DFT results

1. Ga3N2As (P3m1): r²SCAN (remark: doubtful: it includes the strain energy of another functional's geometry) formation energy -0.27 eV/atom
2. Zn₆TeS₂Se₃ (C2): GGA-PBE volume 23.5 Å³/atom
3. titanium vanadium oxide (TiVO₄) (P2₁/m): GGA-PBE (remark: doubtful: the gap is so narrow that the bands may be inverted) hole mass (harmonic mean over directions) 5.715 m_e
4. 3C-GaP: PW91 calculated band gap 1.59 eV; vs lab value: band gap 2.25 eV (p-type)
5. SnGeSe4 (P2/m): LDA volume 23.0 Å³/atom
6. ordered LiTa₀.₅Nb₀.₅O₃ (Amm2), biaxially strained by +1.5% in the (100) plane: GW (G₀W₀@PBEsol) calculated band gap 5.75 eV
7. CdZn4S5 (R3m): r²SCAN mean electron effective mass 0.19 m_e
8. TiNbRu₄Al₂ intermetallic (Pmm2): LDA density of states within about 0.2 eV of the Fermi level 0.711 states/eV per atom